Calculated properties

DFT-r2SCAN gives Ca2Ni6P3 (P-62m) an elastic constant (C11) of 218 GPa, an elastic constant (C12) of 87.1 GPa, an elastic constant (C13) of 81.9 GPa, an elastic constant (C33) of 237 GPa and an elastic constant (C44) of 72.8 GPa.
DFT-r2SCAN gives AlW₃ (Pm-3n, #223) an elastic constant (C11) of 543 GPa, an elastic constant (C12) of 130 GPa and an elastic constant (C44) of 128 GPa.
DFT-r2SCAN gives RbNa5Be8O11 (P-1) an elastic constant (C24) of -2.2 GPa, an elastic constant (C25) of -3.4 GPa, an elastic constant (C26) of -2.2 GPa, an elastic constant (C34) of -7.9 GPa, an elastic constant (C35) of -4.3 GPa and an elastic constant (C36) of 2.1 GPa.
DFT-r2SCAN gives double perovskite RuEuSr₂O₆ an elastic constant (C11) of 203 GPa, an elastic constant (C12) of 121 GPa, an elastic constant (C13) of 100 GPa, an elastic constant (C22) of 214 GPa, an elastic constant (C23) of 83.4 GPa and an elastic constant (C33) of 245 GPa.
DFT-r2SCAN gives AlInMg₂F₈ (C2/m, #12) an elastic constant (C44) of 29.9 GPa, an elastic constant (C55) of 28.3 GPa, an elastic constant (C66) of 19.9 GPa, an elastic constant (C15) of 1.0 GPa, an elastic constant (C25) of -23.1 GPa and an elastic constant (C35) of -21.6 GPa.
r2SCAN+rVV10 predicts that Y₆As₂Te₃S (C2/m, #12) has an elastic constant (C46) of -10.4 GPa.
DFT-r2SCAN gives NbDySr₂O₆ (P2₁/c, #14) an elastic constant (C44) of 81.4 GPa, an elastic constant (C55) of 73.1 GPa, an elastic constant (C66) of 88.4 GPa, an elastic constant (C15) of -1.1 GPa, an elastic constant (C25) of 6.7 GPa and an elastic constant (C35) of -8.1 GPa.
DFT-r2SCAN predicts that Zn₄PdCa₅ (P4/mmm, #123) has an elastic constant (C11) of 64.3 GPa, an elastic constant (C12) of 30.3 GPa, an elastic constant (C13) of 29.4 GPa, an elastic constant (C33) of 61.6 GPa, an elastic constant (C44) of 26.3 GPa and an elastic constant (C66) of 34.0 GPa.
r2SCAN+rVV10 predicts that rubidium copper trichloride (RbCuCl₃) (C2/c, #15) has an elastic constant (C46) of -0.6 GPa.
DFT-r2SCAN predicts that In₃AgHf₄ (I4/mmm, #139) has an elastic constant (C11) of 160 GPa, an elastic constant (C12) of 83.3 GPa, an elastic constant (C13) of 87.0 GPa, an elastic constant (C33) of 157 GPa, an elastic constant (C44) of 78.3 GPa and an elastic constant (C66) of 36.0 GPa.
DFT-r2SCAN predicts that Ti6BBi2 (P-62m) has an elastic constant (C11) of 207 GPa, an elastic constant (C12) of 78.3 GPa, an elastic constant (C13) of 76.0 GPa, an elastic constant (C33) of 180 GPa and an elastic constant (C44) of 78.9 GPa.
r2SCAN+rVV10 gives Sr₆Se₅S (C2/m, #12) an elastic constant (C46) of 11.9 GPa.